With r2SCAN, we obtain for WCo5Ga4 (space group P4/mmm, tetragonal) a DOS(EF) (with SOC) of 0.27 per eV per atom. Calculations on Rb3LaBi2S6 (space group C2/m, monoclinic) with r2SCAN+rVV10 yield a hole band mass in a direction inclined at 2° to [100] of 1.2 mₑ, a hole effective mass along b of 1.3 mₑ and a mh at 2° to the (001) plane normal of 27 mₑ. With r2SCAN, we obtain for Ta2Nb5Fe (space group Pbam) an E_form of 0.03 eV atom⁻¹. Calculations on MgZrNi4 (space group F-43m, cubic) with r2SCAN yield an imaginary dielectric function ε2 (interband only) at 0.5 eV of 142, an imaginary dielectric function ε2 (interband only) at 0.75 eV of 69, an imaginary dielectric function ε2 (interband only) at 1 eV of 38, an imaginary dielectric function ε2 (interband only) at 1.25 eV of 41, an imaginary dielectric function ε2 (interband only) at 1.5 eV of 37 and an imaginary dielectric function ε2 (interband only) at 2 eV of 16. Calculations on Y5Pd2Zn (space group I4/mcm, tetragonal) with r2SCAN yield a 11 component of the elastic stiffness tensor in Voigt notation of 75.2 GPa, a 12 component of the elastic stiffness tensor in Voigt notation of 61.5 GPa, a 13 component of the elastic stiffness tensor in Voigt notation of 52.1 GPa, a 33 component of the elastic stiffness tensor in Voigt notation of 72.9 GPa, a 44 component of the elastic stiffness tensor in Voigt notation of 22.6 GPa and a 66 component of the elastic stiffness tensor in Voigt notation of 19.9 GPa. Calculations on BaSr2Ir (space group Cm, monoclinic) with r2SCAN+rVV10 yield a plasma frequency of 2.03 eV, an rms band velocity at the Fermi level of 3.67 ×10⁵ m/s, a ρλ of 45.3 ×10⁻¹⁶ Ω m², a lowest free-carrier plasma energy of 1.95 eV, a max. plasma freq. of 2.12 eV and a figure of merit ρλ along the optimal transport axis of 43.4 ×10⁻¹⁶ Ω m². Calculations on MnInMoF6 (space group P-31c, trigonal) with r2SCAN+U yield a principal component of the electric field gradient at the fluorine site of 6.29 ×10²¹ V/m² and an electric field gradient asymmetry η at the fluorine nucleus of 0.92. Calculations on CsInP2O7 (cesium indium diphosphate) (space group P2_1/c, monoclinic) with r2SCAN yield a n(P 3p) per atom summed over filled states of 1.1, a centre of gravity of the occupied P 3p states with respect to the top of the valence band of -5.03 eV, a n(O 2p) per atom summed over filled states of 5.0 and a centre of gravity of the occupied O 2p states with respect to the top of the valence band of -2.60 eV. With r2SCAN, we obtain for ZrTi4Ir5 (space group P4/mmm, tetragonal) a L* of 80, an a* value of -1, a CIELAB yellow-blue coordinate b* of 2 and a metric chroma C*ab of 2. Calculations on Rb4Sc3PaSe8 (space group R-3m, rhombohedral) with r2SCAN+rVV10 yield a net spin moment of 0.11 μ_B/atom. Calculations on C28H22N4O2 (space group P-1, triclinic) with r2SCAN+rVV10 yield a n(C 2p) per atom summed over filled states of 2.8, a centre of gravity of the occupied C 2p states with respect to the top of the valence band of -4.73 eV, a n(H 1s) per atom summed over filled states of 0.7, a centre of gravity of the occupied H 1s states with respect to the top of the valence band of -5.90 eV, a n(O 2p) per atom summed over filled states of 4.6 and a centre of gravity of the occupied O 2p states with respect to the top of the valence band of -3.23 eV. Calculations on LaBiO4 (space group I4_1/a, tetragonal) with r2SCAN yield an energy offset between the first and second valence bands of 0.00 eV. With HSE06, we obtain for K4LiPu3O12 (space group Im-3m, cubic) a calculated energy band gap of 2.27 eV. With r2SCAN+rVV10, we obtain for CsRbBe2Br6 (space group C2/c) an electron effective mass m* of 0.43 mₑ. With r2SCAN, we obtain for Mg6PtSn2 (space group Immm, orthorhombic) an average net Bader charge per Mg atom of 1.49 e, an average net Bader charge per Pt atom of -3.59 e and an average net Bader charge per Sn atom of -2.68 e. Calculations on C11H11F3N2O4S (space group P-1, triclinic) with r2SCAN+rVV10 yield a mean atomic volume of 10.2 Å^3/atom.